Simulation summary

r²SCAN gives cubic ZrC (under an applied pressure of 1.5 GPa) a calculated band gap E<sub>g</sub> of 0.00 eV. PET-OMAD-S (machine-learned potential) predicts that ordered Mg<sub>0.5</sub>Zn<sub>0.5</sub>O (Cm, #8) has a volume of 11.9 Å³ per atom. WC gives the hafnium niobium nitride HfNbN (P4/nmm, #129) a density of states within about 0.2 eV of the Fermi energy of 0.471 states/eV per atom. GGA-PBEsol gives ordered Sc<sub>0.5</sub>In<sub>0.5</sub>N (R-3m, #166) ((10-10)-plane biaxial strain: +2.4%, cell clamped out of plane) a mean nearest-neighbor separation of 2.278 Å, a min. N–1NN distance of 2.258 Å and a maximum distance from N to its first-shell neighbors of 2.369 Å.